Simulation summary

Calculations on tetragonal zircon BiVO4 with mBEEF yield a ΔHf of -2.1 eV atom⁻¹.